First-principles data

Calculations on a complex of N incorporated on the O sublattice and La incorporated on the Zr sublattice (N_O–La_Zr) in monoclinic ZrO2 [P21/c, monoclinic] (charge +3, spin 1/2, on the O site with 3 Zr at a mean 2.09 Å, about C1 symmetry, nucleus: Zr with 7 O at 2.02 to 2.30 Å and 1 N at 2.58 Å, 2.58 Å from the atom with the most spin) with r2SCAN on HSE06 geometries (remark: the sign means little, as η is near 1) yield a ⁹¹Zr quadrupole coupling constant C_Q of -36.0 MHz. Calculations on a complex of W incorporated on the Hf sublattice and Al incorporated on the Hf sublattice (W_Hf–Al_Hf) in ZrHfO4 [Pc, monoclinic] (polar orthorhombic phase, Hf and Zr in alternate (001) planes, charge -1, spin 1, about C1 symmetry, nucleus: Zr with 7 O at 2.02 to 2.34 Å, 3.41 Å from the atom with the most spin) with HSE (remark: not checked against measurements) yield a ⁹¹Zr quadrupole coupling constant C_Q of -28.8 MHz and a quadrupolar asymmetry parameter η_Q of 0.61. With HSE, we obtain for a complex of P incorporated on the Si sublattice and N incorporated on the O sublattice (P_Si–N_O) in ZrSiO4 [I41/amd, tetragonal] (charge +1, spin 1/2, about Cs symmetry, nucleus: Zr with 7 O at 2.12 to 2.42 Å and 1 N at 2.33 Å, 2.33 Å from the atom with the most spin) a ⁹¹Zr quadrupole coupling constant C_Q of -32.3 MHz, a quadrupolar asymmetry parameter η_Q of 0.16, a N↑ − N↓ in the atom's Voronoi cell of -0.012 electrons, a local s-channel spin population (PAW-sphere projection) of -0.002 electrons, an integrated p spin density inside the atomic PAW sphere of -0.001 electrons and a d-orbital spin population in the atom's PAW sphere of -0.009 electrons.